DFT results

| formula | case | method | remark | distance from Zn to its nearest atom [Å] |
|---|---|---|---|---|
| amorphous GeO₂ with one added Zn atom | charge +1, mean over cells' lowest sites | r²SCAN | this method missed its lab check; a learned potential made the glass; charge or spin leaves the guest in some cells | 1.92 |